| compound | symmetry | case | functional | remark | result |
|---|---|---|---|---|---|
| Yb-Gd-In compound Yb2GdIn3 | P-3m1, no. 164 | - | GGA-PBEsol | - | computed VBM–CBM gap 0.00 eV |
| Pt-Cu compound Pt4Cu | I4/m, no. 87 | (110) surface plane, 12.9 Å film | GGA-PBEsol | - | surface energy σ 2.50 J/m2 |
| hafnium zirconium cobalt silicide (HfZrCoSi2) | I-4m2, no. 119 | - | PET-OMat-S (machine-learned potential) | - | lowest Γ-point phonon frequency excluding acoustic modes (imaginary reported as negative) 90.15 1/cm |
| lanthanum yttrium nickel oxide (LaYNi2O5) | Pm, no. 6 | - | GGA-PBEsol | - | effective mass of electrons 1.75 m₀ |
| magnesium mercury zinc sulfide (Mg2HgZn2S5) | Cm, no. 8 | - | HSE | - | computed largest gap near E_F 2.257 eV; computed HOMO-LUMO gap 2.257 eV |
| (110)-oriented zinc carbodiimide surface | I-42d, no. 122 | 6.2 Å film | r2SCAN+D3(BJ) | - | surface energy σ 0.48 J/m2 |
| strontium magnesium gold germanide (Sr2MgAu4Ge3) | C222, no. 21 | tin at the germanium position (SnGe) (4-fold site), 1 in 9 | MS-B86bl | - | density of states within about 0.4 eV of the Fermi energy 0.401 states/eV per atom |
| SbAs3Se6 | Pmc21, no. 26 | - | SOGGA | - | orientationally averaged effective hole mass (harmonic average) 0.565 m₀ |
| TiMnIr2Co2Al2 | P-4m2, no. 115 | neutral cobalt antisite on the titanium site (CoTi), 32-atom cell | GGA-PBEsol | - | density of states within about 0.4 eV of the Fermi energy 0.463 states/eV per atom; near-E_F spin polarization 31.81 %; M_tot per cell 22.05 μB; highest spin moment of any atom 3.102 μB |
| (010)-oriented Al5P4Sb surface | Cm, no. 8 | 7.9 Å film | HSE12s | - | computed direct gap E_g,dir 1.867 eV |
| BaSr4Ca8 | C2/m | (010) surface, 8.5 Å film | GGA-PBEsol | - | average nearest-neighbor distance 3.867 Å; film thickness measured between the outermost atomic centers 6.233 Å; closest atom–atom distance 3.747 Å |
| Ta-V-Ga compound TaV2Ga | P4/mmm, no. 123 | silicon at the gallium position (Si_Ga), 1 in 8 | GGA-PBEsol | - | density of states within about 0.4 eV of the Fermi energy 0.833 states/eV per atom |
| Ti-Mn-Al compound Ti3Mn8Al | P3m1, no. 156 | - | GGA-PBEsol | - | density of states within about 0.4 eV of the Fermi energy 1.132 states/eV per atom |
| Sr-Ca-Au compound Sr2CaAu | Cmcm, no. 63 | yttrium at the calcium position (YCa), 1 in 6 | r²SCAN | - | density of states within about 0.4 eV of the Fermi energy 0.984 states/eV per atom |
| indium tin bromide (InSnBr3) | R3c, no. 161 | (11-20) surface plane, 15.9 Å film | HISS | - | ionization energy 6.13 eV |
| Pb7S3SeTe3 | Cm, no. 8 | bismuth at the lead position (BiPb) (site 4 of 7), 1 in 21 | r²SCAN | - | lattice parameter a 7.643 Å; b lattice parameter 4.388 Å; cell parameter along the c axis 25.52 Å; mean distance between the dopant and its 6 nearest neighbours 2.941 Å; relative change in volume per atom 0.072 % |
| NiBF5 | C2/c, no. 15 | sulfur at the fluorine position (SF) (site 1 of 3), 1 in 20 | BEEF-vdW | not the ground state; doubtful: it includes the strain energy of another functional's geometry | substitutional energy 3.90 eV |
| Y-Rh-Au compound Y5Rh2Au | Fmmm, no. 69 | cadmium at the gold position (CdAu), 1 in 4 | GGA-PBEsol | - | density of states within about 0.4 eV of the Fermi energy 0.898 states/eV per atom |
| (11-20)-oriented HfTiAsP surface | P-3m1, no. 164 | 9.0 Å film | HSE | - | vacuum work function 4.03 eV |
| Mo-Al compound MoAl5 | P6322, no. 182 | bismuth at the molybdenum position (BiMo), 1 in 8 | r²SCAN | - | substitutional energy 5.25 eV |
| zirconium manganese phosphide (ZrMn2P2) | I4/mmm, no. 139 | (100) surface plane, 3.8 Å film | GGA-PBEsol | - | average nearest-neighbor distance 2.307 Å; film thickness measured between the outermost atomic centers 2.759 Å; closest atom–atom distance 2.277 Å |
| Ge2OF4 | Cc, no. 9 | neutral hydrogen interstitial (H_i), 28-atom cell | DD-r2SCANH | - | computed HOMO-LUMO gap 4.979 eV; M_tot per cell 1 μB |
| SrCu4Sn2 | I4/mcm | - | LDA | - | density of states within about 0.4 eV of the Fermi energy 0.289 states/eV per atom |
| Ga4NbVP2O16 | I-4, no. 82 | - | GGA-PBEsol | - | effective mass of electrons 5.46 m₀ |